| Formula | System | Method | Remark | Result |
|---|---|---|---|---|
| amorphous HfO2 surface with an OH density of 6.7 nm⁻² | reaction GeH4 → GeH3* + H* (with the H going to the surface's O), 1.19 nm² of surface per supercell | r²SCAN+rVV10 | one patch of a glass that a learned potential made; other bonds change too | H–O bond length of the newly formed bond in the product 1.00 angstrom; Ge–Hf bond length of the newly formed bond in the product 3.01 angstrom |
| amorphous SiO2 with 4.1 OH per nm², carrying the product of O-H* + RuCpEt(CO)2 → O-Ru(C5H5)(CO)2* + C2H6 | reaction Ru(C5H5)(CO)2* + H2 → RuH(C5H5)(CO)2* + H* (with that H on an atom that held the fragment, and then RuC7H6O2 leaves to the gas), 1.45 nm² of surface per supercell | r²SCAN+rVV10 | one patch of a glass that a learned potential made; the precursor's own reaction is doubtful; the slab has a lower form | H–O bond length of the newly formed bond in the product 0.99 angstrom; Ru–H bond length of the newly formed bond in the product 1.60 angstrom |
| amorphous TiO2 surface with an OH density of 4.1 nm⁻² | reaction C3H9Si* + H2O → C3H10OSi + H* at a full inhibitor layer of (dimethylamino)trimethylsilane (bound by SiMe3(NMe2) + H* → SiC3H9* + C2H7N; 3.4 per nm²), 1.46 nm² of surface per supercell | r²SCAN+rVV10 | one patch of a glass that a learned potential made | H–O bond length of the newly formed bond in the product 0.97 angstrom |
| hydroxylated monoclinic ZrO2(-111), with 4.5 bridging OH per nm², carrying the product of O-H* + Ru(tmm)(CO)3 → O-Ru(CO)3(tmm·H)* | reaction Ru(CO)3(tmm·H)* + H2 → RuH(CO)3(tmm·H)* + H* (with that H on an atom that held the fragment), 1.33 nm² of surface per supercell | r²SCAN+rVV10 | the reference surface relaxed to a lower form; the surface rearranged as it relaxed | H–O bond length of the newly formed bond in the product 0.97 angstrom; Ru–H bond length of the newly formed bond in the product 1.63 angstrom |
| amorphous Al2O3 surface with an OH density of 7.2 nm⁻² | reaction C3H9Si* + H2O → C3H10OSi + H* at a full inhibitor layer of (dimethylamino)trimethylsilane (bound by SiMe3(NMe2) + H* → SiC3H9* + C2H7N; 2.7 per nm²), 1.11 nm² of surface per supercell | r²SCAN+rVV10 | one patch of a glass that a learned potential made; the slab has a lower form | length of the new H-O bond in the product (shorter of two) 0.96 Å; length of the new H-O bond in the product (longer of two) 0.98 Å |
| amorphous WO3 with 4.1 OH per nm² (a model of tungsten's native oxide), carrying the product of O-H* + Ru(EtCp)2 → O-Ru(EtCp)* + EtCpH | reaction Ru(EtCp)* + H2 → RuH(EtCp)* + H* (with that H on an atom that held the fragment), 1.46 nm² of surface per supercell | r²SCAN+rVV10 | may be too low, as electrons probably enter the slab's coarsely sampled conduction band; one patch of a glass that a learned potential made | H–O bond length of the newly formed bond in the product 0.97 angstrom; Ru–H bond length of the newly formed bond in the product 1.59 angstrom |
| a-Si3N4 with an areal density of 4.3 per nm² for NH2 and 4.3 per nm² for NH | reaction N-H* + benzaldehyde → N-(benzaldehyde·H)*, 1.16 nm² of surface per supercell | r²SCAN+rVV10 | its edge-sharing tetrahedra may be unusually reactive; one patch of a glass that a learned potential made; the slab has a lower form | H–O bond length of the newly formed bond in the product 0.98 angstrom; C–N bond length of the newly formed bond in the product 1.46 angstrom |